Computed values

Q: What does r2SCAN meta-GGA give for CsFe4As3P (Amm2)?
A: The density is 4.25 g/cm³, the energy relative to competing phases is 88 meV per atom, the cohesive energy is 3.73 eV atom⁻¹ and the D(E_F) is 0.31 per eV per atom.

Q: What does r2SCAN meta-GGA give for EuZnSn (#62)?
A: The density is 7.49 g/cm³, the energy relative to competing phases is 8 meV per atom, the cohesive energy is 2.92 eV atom⁻¹ and the D(E_F) is 0.30 per eV per atom.

Q: What does r2SCAN meta-GGA give for U6Se5S7 (#38)?
A: The density is 8.62 g/cm³, the energy relative to competing phases is 24 meV per atom, the cohesive energy is 5.39 eV atom⁻¹ and the D(E_F) is 0.25 per eV per atom.

Task: estimate the GGA-PBE result for Hf7O8N4 (#1).
Answer: density 10.22 g/cm³ and cohesive energy 7.54 eV atom⁻¹

Q: What does r2SCAN meta-GGA give for K2CuVS4 (Fddd)?
A: The density is 2.67 g/cm³, the energy relative to competing phases is 17 meV per atom and the cohesive energy is 3.94 eV atom⁻¹.

Task: estimate the GGA-PBE result for Sc5In3 (#193).
Answer: density 4.90 g/cm³, energy relative to competing phases 39 meV per atom, cohesive energy 3.80 eV atom⁻¹ and D(E_F) 1.31 per eV per atom

Q: What does r2SCAN meta-GGA give for Pa2Ir2In (#127)?
A: The density is 14.94 g/cm³, the energy relative to competing phases is -96 meV per atom, the cohesive energy is 6.76 eV atom⁻¹ and the D(E_F) is 1.03 per eV per atom.

Q: What does GGA-PBE give for Pt2Al (#12)?
A: The density is 15.32 g/cm³, the energy relative to competing phases is 51 meV per atom, the cohesive energy is 5.64 eV atom⁻¹ and the D(E_F) is 0.35 per eV per atom.

Task: estimate the r2SCAN meta-GGA result for Na2Fe5O7 (#5).
Answer: density 4.18 g/cm³, energy relative to competing phases 103 meV per atom and cohesive energy 4.78 eV atom⁻¹

Q: What does r2SCAN meta-GGA give for silver(I) iodate (AgIO3) (#62)?
A: The density is 6.10 g/cm³, the energy relative to competing phases is 21 meV per atom and the cohesive energy is 2.83 eV atom⁻¹.
Experimentally, AgIO3 (orthorhombic, Pca21) has a density of 5.89 g/cm³.

Task: estimate the r²SCAN+D4 result for molybdenum sulfoselenide (MoSeS) (#164).
Answer: density 5.89 g/cm³ and energy relative to competing phases 10 meV per atom

Task: estimate the r2SCAN meta-GGA result for KZn4TlSb4 (I222).
Answer: density 5.67 g/cm³, energy relative to competing phases 110 meV per atom, cohesive energy 2.00 eV atom⁻¹ and D(E_F) 0.52 per eV per atom

Q: What does r2SCAN meta-GGA give for Na3Y3Te2Se4 (#160)?
A: The density is 4.53 g/cm³, the energy relative to competing phases is 23 meV per atom and the cohesive energy is 4.36 eV atom⁻¹.

Task: estimate the r2SCAN meta-GGA result for GdAl3C3 (#194).
Answer: density 5.13 g/cm³, energy relative to competing phases -83 meV per atom, cohesive energy 5.76 eV atom⁻¹ and D(E_F) 0.02 per eV per atom

Task: estimate the r²SCAN+D4 result for C2NCl3 (#11).
Answer: density 1.85 g/cm³ and energy relative to competing phases 283 meV per atom

Task: estimate the r²SCAN+U result for triiron tetraoxide (Fe3O4) (#74).
Answer: density 5.07 g/cm³ and D(E_F) 0.152 per eV per atom
As measured, Fe3O4 (Fd-3m) has a density of 5.2 g/cm³ (293 K).

Task: estimate the r2SCAN meta-GGA result for lithium aluminium oxide (LiAlO2) (#152).
Answer: density 2.76 g/cm³ and cohesive energy 5.56 eV atom⁻¹
In experiments on LiAlO2 (phase not stated), the density is 2.55 g/cm³.

Task: estimate the r2SCAN meta-GGA result for Cs3YF6 (R-3).
Answer: density 4.18 g/cm³, energy relative to competing phases 10 meV per atom and cohesive energy 4.71 eV atom⁻¹

Task: estimate the r²SCAN+rVV10 result for K3MnFeS4 (#19).
Answer: density 2.65 g/cm³, energy relative to competing phases -43 meV per atom and cohesive energy 3.86 eV atom⁻¹

Q: What does GGA-PBE give for OsSbS (P21/c)?
A: The density is 10.04 g/cm³, the energy relative to competing phases is -58 meV per atom and the cohesive energy is 4.96 eV atom⁻¹.
Measurements on it find a density of 10.35 g/cm³ (arsenopyrite type, 298 K, X-ray density).

Q: What does GGA-PBE give for Sr4Fe3ZrO12 (Im-3)?
A: The density is 5.36 g/cm³, the energy relative to competing phases is 34 meV per atom, the cohesive energy is 5.52 eV atom⁻¹ and the D(E_F) is 0.11 per eV per atom.

Q: What does GGA-PBE give for IrB (P-6m2)?
A: The density is 15.46 g/cm³, the energy relative to competing phases is 25 meV per atom, the cohesive energy is 6.98 eV atom⁻¹ and the D(E_F) is 0.44 per eV per atom.

Task: estimate the r²SCAN+rVV10 result for chromic arsenite (CrAsO3) (#62).
Answer: density 5.58 g/cm³, energy relative to competing phases 130 meV per atom and cohesive energy 4.84 eV atom⁻¹

Task: estimate the r2SCAN meta-GGA result for tellurium(IV) oxide (TeO2) (#206).
Answer: density 5.52 g/cm³, energy relative to competing phases 66 meV per atom and cohesive energy 3.64 eV atom⁻¹
Measurements on TeO2 (P41212) find a cohesive energy of 3.57 eV per atom (heats of formation). Measurements on TeO2 (paratellurite, P41212) find a density of 6 g/cm³ (293 K).

Q: What does r2SCAN meta-GGA give for KOH·2H2O (#99)?
A: The density is 1.89 g/cm³, the energy relative to competing phases is -2 meV per atom and the cohesive energy is 3.56 eV atom⁻¹.

Task: estimate the r2SCAN meta-GGA result for LiOsWO6 (Cmmm).
Answer: density 8.09 g/cm³, energy relative to competing phases 36 meV per atom and cohesive energy 5.70 eV atom⁻¹

Task: estimate the r2SCAN meta-GGA result for MnPb8O (#12).
Answer: density 10.42 g/cm³, energy relative to competing phases 36 meV per atom, cohesive energy 3.21 eV atom⁻¹ and D(E_F) 0.43 per eV per atom

Q: What does GGA-PBE give for Ta2Ir3Cu5 (P4/mmm) (no spin)?
A: The density is 15.02 g/cm³, the cohesive energy is 5.85 eV atom⁻¹ and the D(E_F) is 0.36 per eV per atom.

Q: What does r2SCAN meta-GGA give for LiCaLa3Ge3 (P-31m)?
A: The density is 4.96 g/cm³, the cohesive energy is 4.18 eV atom⁻¹ and the D(E_F) is 0.11 per eV per atom.

Task: estimate the r2SCAN meta-GGA result for CaCu5-type SrCu5.
Answer: density 7.16 g/cm³, energy relative to competing phases -6 meV per atom, cohesive energy 3.59 eV atom⁻¹ and D(E_F) 0.47 per eV per atom

Task: estimate the r²SCAN+rVV10 result for Ta7NbS2 (#129).
Answer: density 13.61 g/cm³, energy relative to competing phases 18 meV per atom, cohesive energy 7.58 eV atom⁻¹ and D(E_F) 0.63 per eV per atom

Task: estimate the r2SCAN meta-GGA result for YCo3 (#63).
Answer: density 7.05 g/cm³, energy relative to competing phases 191 meV per atom, cohesive energy 4.51 eV atom⁻¹ and D(E_F) 0.82 per eV per atom